crystal & space group & method & result \\
\hline
Ag$_{3}$ClF$_{2}$ & Pmmn, no. 59 & r²SCAN & electron effective mass along [100] 0.33 m_0; m$_{e}$* along b 0.39 m_0; electron m* (∥ c) 0.40 m_0 \\
C$_{12}$H$_{32}$Cl$_{2}$CuN$_{4}$O$_{8}$ & P$\bar{1}$, no. 2 & r²SCAN+rVV10 & m$_{e}$* at 15° from the ab-plane normal 23 m_0 \\